{"compound": "MnP-type NiGe (0 0 1)", "system": "d_slab = 8.6 Å", "method": "PET-MAD-S 1.6 (machine-learned potential)", "surface energy [J/m²]": 1.52}
{"compound": "GeSi3O8", "space_group": "#5", "method": "HSE06@PBE", "theoretical widest gap near the Fermi level [eV]": 6.578, "theoretical gap between filled and empty levels [eV]": 6.578}
{"compound": "rubidium potassium tin oxide (RbKSn2O3)", "space_group": "#166", "method": "PBE+D3(BJ)", "bulk modulus [GPa]": 30}
{"compound": "gallium aluminum nitride (Ga3AlN4)", "space_group": "#215", "system": "Sn replacing Ga (Sn_Ga), 8.33% Sn doping", "method": "PBE+D3", "remark": "doubtful", "net spin moment of the cell [μB]": 0.282, "largest spin moment on one atom [μB]": 0.084}
{"compound": "α-Ta2C", "space_group": "#164", "method": "DFT-LDA", "density of states within about 0.4 eV of the Fermi level [states/eV per atom]": 0.320}
{"compound": "zinc cobalt sulfide (ZnCo2S4)", "space_group": "#141", "system": "Sb replacing Zn (Sb_Zn), 1-in-4 replacement", "method": "MACE-MPA-0 (machine-learned potential)", "substitution energy [eV]": 1.89}
{"compound": "Sc2Ta2GaAs", "space_group": "F222", "system": "(110) surface, 6.8 Å film", "method": "r2SCAN+D3(BJ)", "density of states within about 0.2 eV of the Fermi level [states/eV per atom]": 0.651}
{"compound": "platinum palladium nickel silicide (PtPd2NiSi2)", "space_group": "#115", "system": "Al replacing Pt (Al_Pt), 1-in-4 replacement", "method": "DFT (PBEsol)", "density of states within about 0.4 eV of the Fermi level [states/eV per atom]": 0.486}
{"compound": "tin carbide (SnC)", "space_group": "#186", "system": "Ga replacing Sn (Ga_Sn) (site 2 of 2), 1-in-16 replacement", "method": "PET-MAD-S 1.6 (machine-learned potential)", "substitution energy [eV]": 0.08}
{"compound": "NiAs-type SnCu (10-10)", "space_group": "#194", "system": "d_slab = 14.1 Å", "method": "DFT-LDA", "surface energy [J/m²]": 1.06}
{"compound": "BiCu intermetallic", "space_group": "#194", "system": "(11-20)-oriented surface, d_slab = 4.4 Å", "method": "DFT (PBE)", "mean distance to the nearest neighbour [Å]": 2.613, "distance between the film's outermost nuclei [Å]": 2.157, "shortest distance between two atoms [Å]": 2.595}
{"compound": "CdGeO3", "space_group": "R-3c", "system": "(11-20) surface, 10.6 Å film", "method": "DFT (PBEsol)", "remark": "doubtful: the cells may differ in a second way, such as a distortion that only some of them made, so their differences needn't come from the stated change", "surface energy [J/m²]": 0.90}
{"compound": "Sn2STe (0 1 0)", "space_group": "#8", "system": "d_slab = 8.5 Å", "method": "DFT (PBEsol)", "ionization potential [eV]": 4.55}
{"compound": "BaSrTiSnO6", "space_group": "I-4", "method": "r2SCAN meta-GGA", "bulk modulus [GPa]": 171}
{"compound": "PbBi2SnO6", "space_group": "R3", "system": "Zr substituting for Bi (site 2 of 2), 1 in 8", "method": "DFT-LDA", "lattice constant a [Å]": 5.888, "lattice constant c [Å]": 15.05, "mean distance from the doped site to its 6 nearest neighbours [Å]": 2.121, "change in volume per atom [%]": -0.131}
{"compound": "Li3Mg2 intermetallic", "space_group": "#156", "system": "Cd replacing Li (Cd_Li) (site 2 of 6), 1-in-24 replacement", "method": "DFT (PBEsol)", "density of states within about 0.4 eV of the Fermi level [states/eV per atom]": 0.436}